Calculated properties

formula, space group, case, functional, remark, result
gaseous SiH(OEt), -, name: ethoxohydridosilicon, ωB97M-V//ωB97X-D3(BJ), -, change in the cation's energy on relaxing from the neutral's geometry -0.56 eV; change in the anion's energy on relaxing from the neutral's geometry -0.13 eV
gas-phase electron-impact dissociative ionization BFBr + e⁻ → Br⁺ + BF + 2e⁻, -, -, PBE0-D3(BJ)//ωB97X-D3(BJ), not checked against measurements, thermochemical threshold energy at 0 K 14.15 eV
Ruddlesden-Popper Sr5Ti4O13, -, "(001) film at 0% biaxial strain, space group Ccce, the ideal Ruddlesden-Popper cell's axes a ≤ b", PBEsol on r2SCAN+rVV10 geometries, not checked against measurements, mean Born effective charge of O along a -3.16 e; mean Born effective charge of O along b -3.16 e; mean Born effective charge of O along c -2.99 e
Cl/TiN(100) with 5.6 Cl atoms nm⁻² adsorbed on the originally clean surface, -, "reaction HCl(g) → Cl(surface) + 1/2 H2(g), lateral cell area of 0.71 nm²", rev-vdW-DF2//r2SCAN+rVV10, not checked against measurements, mean reaction energy (from zero up to this coverage) -1.44 eV
"SiH(GeH3)(SiH3)-SiH3 + HF reaction in water (Si-Si cleavage, SiGe cluster model)", -, "plus 3 explicit H2O, etchant conc. 1 M, proceeding associatively", ωB97M-V/C-PCM//B3LYP-D4, "this method missed its lab check; in ωB97M-V/SMD it lies below a neighboring minimum, so is no barrier from that side", "Gibbs energy of the first transition state relative to the separated reactants (Si-F forms and 2 H transfers, 25 °C) 92.0 kJ/mol"
adsorbed cyclo-CCHCHCHCHCH on the Si-terminated (210) surface of TiSi (indexed with b < c < a), -, -, rev-vdW-DF2, -, net Bader charge on the adsorbate -0.91 e; work function change on adsorption (one adsorbate per 0.97 nm²) -0.68 eV; highest harmonic wavenumber of the adsorbate 3103 cm-1
unsupported 6-cation-layer (100) slab cleaved from ferroelectric o-HfO2 (Pca21), -, "c as the polar axis, uptake of 2 NH3 per surface in a 25 Å² cell", HSE06 on r2SCAN+rVV10 geometries, not checked against measurements; it may have no barrier to the lower form; sensitive to the arrangement of H; only metastable; the k-mesh can miss a band edge, "electron affinity (from the bulk band edge, mean of both faces) -0.75 eV"
Cu, Fm-3m, "adsorbed atomic H on the (111) surface, unreconstructed, with the A step (close-packed, with a square microfacet), on the vicinal (557) surface with terraces 12.4 Å wide, one H per 7.6 Å of step, with H at the step, in an hcp hollow, bonded to 2 Cu of the terrace and 1 Cu of the step's foot", DFT-PBEsol, converged only to about 0.04 eV, change in the work function from the clean surface's 0.03 eV
α-quartz SiO2(0001) with a silanol number of 9.7 OH/nm² (all geminal), -, "etch step (*O)SiF3 + H2S(g) → *OH + SiF3(SH)(g) (H2S breaking the last Si-O back bond; once the site has reacted with 1 HF), periodic slab with a lateral area of 1.44 nm²", rev-vdW-DF2//r2SCAN+rVV10, not checked against measurements, "adsorption energy before reaction (negative if bound) -0.41 eV; reaction energy (from the separated reactants to the separated products) 0.50 eV; reaction energy (from the separated reactants to the adsorbed products, before desorption) 0.16 eV; desorption energy of the gaseous product 0.34 eV"
otherwise clean pseudomorphic Si0.5Ge0.5(001)-2×1 on Si (−2.0% in-plane strain), -, "reaction SiCl3* → SiCl2* + Cl* (decomposition of an adsorbed fragment; the group's Cl moves to a surface Si atom that is two bonds from its site, and its Si atom bonds to a surface Ge atom that is two bonds from its site) at the two atoms of one dimer (Si-SiCl3 and Si-Cl), 2.36 nm² slab cell", RPBE//r2SCAN+rVV10, "not checked against measurements; a state with two lone dangling bonds may have a lower, spin-polarized form; one random arrangement of the alloy; the reference surface relaxed to a lower form", reaction energy 0.21 eV
gas-phase reaction Mo(N(CH3)2)4 → Mo(N(CH3)2)3(CH3N) + CH3, -, -, rev-vdW-DF2//PBE0-D3(BJ), not checked against measurements, reaction enthalpy at 298 K 162.2 kJ/mol
"BCl3 adsorbed on bare CoSi2(111), ending in a Si-Co-Si trilayer", -, "coverage 0.91 per nm², reacted: split into BCl2 (on Co and Si) and Cl (on Co and Si), 1 B-Cl bond opened", r2SCAN+rVV10, not checked against measurements; other products may be lower, reactive adsorption energy from the gas (negative if exothermic) -1.33 eV
the gas-phase dissociative electron attachment e⁻ + ZnCl(acac) → ZnCl + acac⁻, -, acac: acetylacetonato, PBE0-D3(BJ)//ωB97X-D3(BJ), not checked against measurements, thermochemical threshold energy at 0 K 1.35 eV
dissociative electron attachment to gas-phase WCl3(NH2) producing WCl3⁻ and NH2, -, -, B2GP-PLYP-D3(BJ)//ωB97X-D3(BJ), not checked against measurements, thermochemical threshold energy at 0 K 1.93 eV
underdense amorphous InGaZnO4 of density 5.24 g/cm³, -, "O atom (bonded to 1 In, 1 Ga and 2 Zn; 1.93 Å from the defect) at an O vacancy (charge +2; the missing O was bonded to 1 Ga and 3 Zn; nearest metals Zn at 1.8 Å, Ga at 2.0 Å, Zn at 2.8 Å, Zn at 2.8 Å and In at 3.5 Å)", DFT-r2SCAN, such values missed their lab check; a learned potential made the glass; includes a lasting rearrangement of the glass, quadrupole coupling C_Q of ¹⁷O 4.32 MHz; field-gradient asymmetry η 0.76
regular Ga-O bond near the a-HfO2/a-InGaZnO4 interface, -, "1.4 Å into the amorphous InGaZnO4 from interface 1, total charge 0, reaction: among the atoms of Ga-O + H2, a step that breaks Ga-H, Ga-H and O-H and forms Ga-H, Ga-H and O-H", r2SCAN + harmonic transition-state theory, one path at one site in one model; a more direct path may be much lower; only H's modes are counted; no tunnelling; not checked against measurements, "kinetic isotope effect on the forward rate, hydrogen over deuterium (at 125 °C) 2.0; kinetic isotope effect on the forward rate, hydrogen over deuterium (at 400 °C) 1.6; kinetic isotope effect on the reverse rate, hydrogen over deuterium (at 125 °C) 2.4; kinetic isotope effect on the reverse rate, hydrogen over deuterium (at 400 °C) 1.8"
pristine NiAl (110) facet, -, "surface Al atom (bonded to 6 Ni and 4 Al, and to Zn of the adsorbate; level with the adsorbate-free surface's top heavy atom; one of 2 alike) beside intact adsorbed ZnMe2, at a coverage of 1.08/nm²", PBEsol ΔSCF on r2SCAN+rVV10 geometries, "its lab check passed, but had no case like this; at best metastable, as a reacted form is lower", core-level Al 2p3/2 binding-energy shift (relative to the substrate's own line) 0.02 eV
unsupported 8-cation-layer (011) slab cleaved from ferroelectric o-ZrO2 (Pca21), -, "polar axis along c, 1×2 cell, OH⁻ added to the positive face and H⁺ to the negative face, 1 of each per 76 Å² cell", r2SCAN on r2SCAN+rVV10 geometries, not checked against measurements; sensitive to the arrangement of H, vacuum level at the polarization's positive face minus that at its negative face -0.10 eV
loss of CO⁺ from gaseous Fe(CO)3(OH2)⁺ to leave neutral Fe(CO)2(OH2), -, -, ωB97M-V//ωB97X-D3(BJ), not checked against measurements; a ground state's spin is unsure; spin-contaminated, dissociation energy at 0 K 9.43 eV
YAl3N4, Cm, "hafnium atom occupying an yttrium lattice site, chemically ordered alloy", DFT-r2SCAN, -, Bader charge of the Hf atom (defect charge +1) 2.29 e
5-layer stack of WS2 in AbA BcB AbA BaB CbC stacking, -, "sites labeled bottom to top, uppercase for anions and lowercase for cations", r2SCAN+rVV10, -, lattice constant (fixed at the lone layer's) 3.173 Å
4H-SiC, -, "complex of a boron atom occupying a silicon lattice site and a vacant silicon site, Si(h)–Si(h) pair, M = 2 μB (q = -1), M = 3 μB (q = -2), metastable at q = -1", HSE06 + one-dimensional multiphonon theory, "may be a broken-symmetry spin state; the spin is unsure; the pair isn't bound at some charges; other routes probably dominate; such values missed their lab check badly, and real capture can be far faster", direct multiphonon capture cross-section at 300 K (hole capture at charge -2) 1.7e-23 cm²; direct multiphonon capture cross-section at 150 K (hole capture at charge -2) 1.6e-23 cm²; direct multiphonon capture cross-section at 450 K (hole capture at charge -2) 3.6e-23 cm²; direct multiphonon capture coefficient at 300 K (hole capture at charge -2) 1.5e-16 cm³/s; activation energy of the capture cross-section near 300 K (hole capture at charge -2) 0.03 eV
cubic BAs, F-43m, "C on As's site, charge -1, no free-carrier scattering, 1e20 defects/cm³", HSE06 (partly with r2SCAN force constants) + T-matrix and Boltzmann transport, "the same calculation in r2SCAN missed its lab check on dopants that give free carriers; from a small supercell, whose images affect the defect strongly", lattice thermal conductivity at 200 K 315 W/(m K); lattice thermal conductivity at 400 K 191 W/(m K); lattice thermal conductivity at 600 K 149 W/(m K)
the reaction Co(CH2CHCH2)(CO)* → Co(CH2CHCH2)* + CO* on Co(0001), -, -, RPBE//rev-vdW-DF2, this method puts whole depositions too far uphill, reaction energy (each species adsorbed separately) 0.06 eV
the gas-phase protolysis TiBr4 + H2O2 → Ti(OOH)Br3 + HBr, -, -, ωB97M-V//ωB97X-D3(BJ), this method missed its lab check on activation energies, "activation enthalpy at 298 K (from separated reactants, singlet path) 19.6 kJ/mol"
gaseous SiH2(vinyl), -, name: dihydrido(vinyl)silicon, binary-encounter-Bethe (BEB) theory on Hartree-Fock orbitals with an ωB97M-V threshold, not checked against measurements, peak total electron-impact ionization cross section 9.04 Å²; electron energy at the peak of the ionization cross section 64 eV
gas-phase reaction NbH(OEt)4 → Nb(OEt)3 + EtOH, -, -, ωB97M(2)//PBE0-D3(BJ), not checked against measurements; the saddle lies below the separated products, activation enthalpy at 298 K (one step) 200.5 kJ/mol
InAs, P63mc, "slip by 1/3[-12-10] on (10-10), between atomic planes 2.49 Å apart", LDA on r2SCAN geometries, not checked against measurements, unstable stacking fault energy (also relaxed sideways) 760 mJ/m²
amorphous phase of In-Ga-Zn-O with 1:4:1 cation stoichiometry, -, "H atom (of a hydroxyl; nearest O at 0.984 and 1.87 Å; its O has Ga at 1.86 Å (which has 4 O), Zn at 1.99 Å (4 O)) at interstitial H (charge -1; as a hydroxyl; nearest metals Ga at 2.4 Å, Zn at 2.5 Å, Zn at 2.5 Å, Ga at 2.8 Å and In at 3.0 Å)", LAK on r2SCAN geometries, "such values missed their lab check, which had only other elements; a learned potential made the glass; it may ionize in a larger cell; metals trap two of the electrons, and in HSE06 such forms are almost never as stable as charge +1", quadrupole coupling C_Q of ²H 0.231 MHz; field-gradient asymmetry η 0.09
"h-BN-like AlN with 8.33% In substitution on the cation sublattice, layers constrained to be planar", -, "in-plane lattice fixed to that of wurtzite (0001) at -2% biaxial strain, one Al44In4N48 special quasirandom structure", DFT-r2SCAN, the same calculation in HSE06 missed its lab check, calculated band gap (counting any defect levels) 3.6 eV
amorphous Si36O75H6 cell representing SiO2 with one OH per six silicon atoms, -, "one N2 molecule, at the bottleneck of one cell, in a ring of 7 Si and 7 O atoms, centered 2.06 Å from the nearest atom of the unperturbed glass, shortest contact N–H 2.26 Å", PBE0-D3(BJ) on r2SCAN+rVV10 geometries, not checked against measurements; the glass is a bond-switching model, "barrier to permeation (highest point of the easiest path through the glass, relative to the free gas) 1.59 eV; barrier to diffusion (highest point of the easiest path through the glass, relative to the lowest site) 1.88 eV"
gas-phase reaction Zn(nPr)2 → Zn(nPr) + nPr, -, -, a collision-limit estimate on ωB97M(2)//PBE0-D3(BJ), not checked against measurements, log10 of an upper bound on the high-pressure rate constant in s⁻¹ (200 °C) -11.6; log10 of an upper bound on the high-pressure rate constant in s⁻¹ (300 °C) -5.9; log10 of an upper bound on the high-pressure rate constant in s⁻¹ (400 °C) -2.0